the yttrium nickel antimonide YNi₄Sb₂ in P4₂/mnm, no. 136 was studied in optB86b-vdW (remark: doubtful: it includes the strain energy of another functional's geometry), where its formation energy from the elements equals -0.43 eV per atom.